First-principles data

Calculations on the band of the rock of CH3 bonded to C (mixed with the antisymmetric N-C stretch of CH bonded to two C and N; the highest in wavenumber of 5 such; 2 modes per cell) at the reacting site after the step SiH3(NiPr2) → SiH3* + NiPr2* on clean Ru(0001) (simulation cell of 1.0 nm²) with r2SCAN+rVV10 (remark: the product may have lower forms) yield a contribution of the assigned motion to the band of 50 %.
With r2SCAN+rVV10, we obtain for the reaction O-AlMeCl* + O → O-AlCl(CH2)* + OH (hydrogen abstraction by a radical; following O-H* + AlMe2Cl → O-AlMeCl* + CH4; the grafted Al is bonded to one O and two OH of the surface) on hydroxylated Al<sub>2</sub>O<sub>3</sub>(0001) of the α phase, with 15.3 bridging OH groups per nm² (simulation cell of area 1.37 nm²) (remark: not checked against measurements; no other adsorption site was searched) a binding energy of the reactant to the surface (negative if bound) of -0.56 eV.
With rev-vdW-DF2, we obtain for the band of the N-H stretch of NH bonded to three Hf (one mode per cell) at the reacting site after the step N-H* + HfCl4 → N-HfCl3* + HCl on aminated monoclinic HfO2(001), with 3.8 bridging NH2 and 3.8 bridging OH per nm² (1.1 nm² cell) (remark: not checked against measurements; the product may have lower forms) an IR intensity per cell with the field normal to the surface of 0.1 km/mol.
Calculations on a C atom (in C2H5Ga; bonded to 2 H, C and Ga) of reacted GaEt3 (split into C2H5Ga (on Pt) and 2 × C2H5 (on Pt)) on clean Pt(111) (areal coverage of 0.94 per square nanometer) with r2SCAN on r2SCAN+rVV10 geometries (remark: other products may be lower) yield a ground-state Bader charge of C of -0.33 e, a QTAIM charge of C in the presence of the core hole, including the hole's charge of -1.16 e and a core-hole-induced increase in the adsorbate's Bader electron count (overestimates CT) of 0.77.